Calculated properties

compound & space group & system & method & remark & transverse orbital magnetoresistance Δρ/ρ (averaged over three axes, with field times mean free path at 100 T nm) [%] & transverse orbital magnetoresistance Δρ/ρ (averaged over three axes, with field times mean free path at 1000 T nm) [%] & longitudinal orbital magnetoresistance Δρ/ρ (averaged over three axes, with field times mean free path at 100 T nm) [%] & longitudinal orbital magnetoresistance Δρ/ρ (averaged over three axes, with field times mean free path at 1000 T nm) [%] \\
\hline
MgRuSn4 & I4/mcm & r2SCAN structure & r2SCAN + Boltzmann transport with a constant mean free path & not checked against measurements & 5.0 & 130 & 2.1 & 23 \\
orthorhombic TaPt3 & Pmmn & r2SCAN structure, axes a < c < b & r2SCAN + Boltzmann transport with a constant mean free path & not checked against measurements & 1.3 & 37 & 0.55 & 12 \\
rhombohedral Li2Si & R-3m & r2SCAN structure & r2SCAN + Boltzmann transport with a constant mean free path & not checked against measurements & 0.24 & 18 & 0.18 & 12 \\
BaBi3 & Pm-3m & r2SCAN structure & r2SCAN + SOC + Boltzmann transport with a constant mean free path & not checked against measurements; without dispersion, so weakly bound layers or chains may lie too far apart; the lattice has imaginary phonons at 295 K in one or more functionals & 1.7 & 29 & 0.74 & 13 \\